First-principles data

With rev-vdW-DF2, we obtain for triclinic PbTa<sub>2</sub>O<sub>2</sub>F<sub>8</sub> (P-1) an average volume per atom of 16.3 Å³/atom.
Calculations on orthorhombic Ag<sub>2</sub>Se (Cmcm) with r²SCAN yield a Voigt–Reuss–Hill shear modulus of 8.66 GPa, an E<sub>VRH</sub> of 23.53 GPa, a Poisson's ratio from the Hill-averaged bulk and shear moduli of 0.358, a longitudinal sound velocity v<sub>l</sub> (polycrystalline) of 2.347 km s⁻¹ and a polycrystalline shear wave velocity of 1.102 km s⁻¹.